Simulation summary

Q: What does LDA give for a (100)-oriented film of palladium platinum cobalt oxide (Pd2PtCo3O6) (with a thickness of about 13 Å, orientation given in the ordered crystal's own axes)?
A: The density of states within about 0.2 eV of the Fermi energy is 0.448 states/eV per atom.